First-principles data

Q: What does DFT-PBEsol give for the band of the C-H stretch of CH3 bonded to three Mo (one mode per cell) at the reacting site after the step GaMe3 → GaMe2* + Me* on clean Mo(110) (1.1 nm² cell) (remark: such values missed their lab check in r2SCAN+rVV10; the product may have lower forms)?
A: The harmonic frequency is 2685 cm^-1.

Q: What does DFT-r2SCAN give for a germanium dopant on a zirconium site (Ge_Zr) in ZrB2 [P6/mmm, no. 191] (rich limits set by the pure elements or spontaneous vacancies, ignoring other compounds) (remark: not checked against measurements; may not be converged with the cell's size)?
A: The solution energy of Ge under Zr-rich conditions, relative to bulk Ge is 6.62 eV and the solution energy of Ge under B-rich conditions, relative to bulk Ge is 3.42 eV.

Q: What does rev-vdW-DF2//r²SCAN+rVV10 give for the removal of one surface atom as Nb(g) on I-adsorbed Nb(110) (θ = 6.5 I/nm², initially adsorbate-free surface) (0.92 nm² cell) (remark: not checked against measurements; an upper bound)?
A: The lowest removal energy found among the sites, with any ligands supplied by the surface is 8.45 eV.

Task: estimate the DFT-HSE06 result for N on O's site next to Sn on In's site in bixbyite In2O3 [Ia-3] (charge +1, spin 1/2, on the In site with 6 O at a mean 2.18 Å, about C1 symmetry, nucleus: Sn with 5 O at 2.07 to 2.11 Å and 1 N at 2.12 Å, part of the defect, 2.12 Å from the atom with the most spin) (remark: the isotropic part lacks core polarization).
Answer: Fermi contact term of the ¹¹⁹Sn hyperfine interaction 348 MHz and anisotropic ¹¹⁹Sn hyperfine coupling constant b (A∥ = a + 2b) 8.15 MHz